{"compound": "Cs3CdH5", "space_group": "I4/mcm", "method": "HSE06 hybrid DFT", "computed electronic band gap [eV]": 3.56}